Simulation summary

Q: What does PBEsol give for a (11-20)-oriented rhombohedral BiSb surface (R3m) (8.9 Å thick film)?
A: The electron affinity is 4.24 eV.